Task: estimate the GGA-PBEsol result for Rb$_3$As$_2$ (No. 15).
Answer: ΔE$_f$ -0.33 eV atom⁻¹

Task: estimate the GGA-PBEsol result for Cd$_3$PbSSeTe$_2$ (No. 69).
Answer: ΔE$_f$ -0.35 eV atom⁻¹

Q: What does r2SCAN meta-GGA give for SrZrPI (No. 160)?
A: The ΔE$_f$ is -1.25 eV atom⁻¹.

Task: estimate the MACE-MPA-0 (machine-learned potential) result for CrRu$_2$Zn (No. 123).
Answer: ΔE$_f$ 0.01 eV atom⁻¹

Task: estimate the BEEF-vdW result for Ga2InB3AsSb5 (Pmm2) (remark: doubtful: it includes the strain energy of another functional's geometry).
Answer: ΔE$_f$ 0.31 eV atom⁻¹

Q: What does HSE06 hybrid DFT give for ScCu$_2$Ag$_3$ (No. 44) (remark: doubtful: it includes the strain energy of another functional's geometry)?
A: The ΔE$_f$ is -0.09 eV atom⁻¹.

Q: What does r2SCAN+D3(BJ) give for ScAl$_2$Si (No. 119)?
A: The ΔE$_f$ is -0.42 eV atom⁻¹.

Task: estimate the PET-OMat-S (machine-learned potential) result for Zr$_2$CoNi$_3$Ge$_3$ (No. 38).
Answer: ΔE$_f$ -0.57 eV atom⁻¹

Task: estimate the MACE-MPA-0 (machine-learned potential) result for GaSiO$_3$ (No. 162).
Answer: ΔE$_f$ -2.41 eV atom⁻¹

Task: estimate the GGA-PBEsol result for Nb$_2$RhAl$_3$ (No. 194).
Answer: ΔE$_f$ -0.60 eV atom⁻¹

Q: What does GGA-PBEsol give for lanthanum diphosphide (LaP$_2$) (No. 9)?
A: The ΔE$_f$ is -1.14 eV atom⁻¹.

Task: estimate the r2SCAN-L result for Sn$_2$Zr$_3$Se$_8$ (No. 12) (remark: doubtful: it includes the strain energy of another functional's geometry).
Answer: ΔE$_f$ -1.11 eV atom⁻¹

Task: estimate the r2SCAN meta-GGA result for LaNi$_2$Pt$_2$Ga$_6$ (No. 38).
Answer: ΔE$_f$ -0.66 eV atom⁻¹

Q: What does SevenNet-0 (machine-learned potential) give for Sr3TaNbO8 (R3m)?
A: The ΔE$_f$ is -2.93 eV atom⁻¹.

Q: What does MACE-MPA-0 (machine-learned potential) give for Ba$_3$Au$_4$Cu$_2$ (No. 12)?
A: The ΔE$_f$ is -0.54 eV atom⁻¹.

Task: estimate the MACE-MPA-0 (machine-learned potential) result for MgTaN$_2$ (No. 141).
Answer: ΔE$_f$ -1.16 eV atom⁻¹

Task: estimate the HSE06 hybrid DFT result for YScO$_2$ (No. 166) (remark: doubtful: it includes the strain energy of another functional's geometry).
Answer: ΔE$_f$ -3.08 eV atom⁻¹

Task: estimate the SevenNet-0+D3(BJ) (machine-learned potential) result for K$_3$Ag$_3$SbAs (No. 160).
Answer: ΔE$_f$ -0.33 eV atom⁻¹

Q: What does PET-OMat-S (machine-learned potential) give for Pb5S4SeSnTe (#6)?
A: The ΔE$_f$ is -0.49 eV atom⁻¹.

Q: What does DFT-LDA give for Ba$_2$Sn$_3$O$_8$ (No. 12) (remark: doubtful: it includes the strain energy of another functional's geometry)?
A: The ΔE$_f$ is -2.47 eV atom⁻¹.

Task: estimate the r2SCAN+D3(BJ) result for CaMgP$_2$Te$_6$ (No. 146).
Answer: ΔE$_f$ -0.53 eV atom⁻¹

Task: estimate the r2SCAN meta-GGA result for NiSeS (No. 198).
Answer: ΔE$_f$ -0.28 eV atom⁻¹

Q: What does GGA-PBEsol give for Zr$_5$Fe$_4$Co (No. 123)?
A: The ΔE$_f$ is -0.25 eV atom⁻¹.

Task: estimate the optB86b-vdW result for FeIr3Rh12 (P4/mmm) (remark: doubtful: it includes the strain energy of another functional's geometry).
Answer: ΔE$_f$ -0.02 eV atom⁻¹